Computed values

Crystal  Functional  Work of separation [J/m²]  Shortest distance across [Å]  Contact potential [eV]
hexagonal Be(0001)/tetragonal Ni2B(101) interface  r²SCAN+rVV10  4.24  2.00  0.41